{"compound": "PbGeS3", "space_group": "Pnma", "method": "r²SCAN", "remark": "without LO-TO splitting", "highest-frequency Γ mode without LO–TO splitting [cm-1]": 345}
{"compound": "MgBe2Cl6", "space_group": "C2", "method": "DFT-LDA", "absorption length at 30.4 nm (TDDFT) [nm]": 358.7, "absorption length at 58.4 nm (TDDFT) [nm]": 12.4, "TD-DFT reflectivity R at λ = 30.4 nm [%]": 0.28, "TD-DFT reflectivity R at λ = 58.4 nm [%]": 7.9, "α⁻¹(30.4 nm)/α⁻¹(58.4 nm)": 28.9}